Calculated properties

r²SCAN predicts that LaAg6Zn6 (space group Immm) has a permittivity at 633 nm (ε1) of -15 and a permittivity at 633 nm (ε2) of 15.